DFT results

formula & system & theory & remark & quadrupole coupling C_Q of ¹¹⁵In [MHz] & field-gradient asymmetry η \\
\hline
amorphous In-Ga-Zn oxide (In:Ga:Zn = 3:2:1) & In atom (bonded to 5 O at 2.10 to 2.17 Å), defect-free, quenched sample 4 & r²SCAN & such values missed their lab check, which had only other elements; a learned potential made the glass & 250 & 0.41 \\
a-InZnO (In:Zn = 5:1) & In atom (bonded to 5 O; 3.94 Å from the defect) at an O vacancy (charge +2; the missing O was bonded to 4 In; nearest metals In at 1.8 Å, In at 2.4 Å, In at 2.9 Å, In at 3.0 Å and Zn at 3.2 Å) & r²SCAN & such values missed their lab check, which had only other elements; a learned potential made the glass & -273 & 0.61 \\